According to PBEsol, Ca₃PbGa₄O₁₀ (P1) has a mean interatomic distance between lead and its 7 nearest neighbouring atoms of 2.599 angstrom.